First-principles data

Compound; Space group; Case; Functional; Remark; Surface energy σ [J/m²]
La₂NSeF (110); C2/m, #12; 7.6 Å film; hybrid DFT (HSE06); doubtful: the cells may differ in a second way, such as a distortion that only some of them made, so their differences needn't come from the stated change; 1.0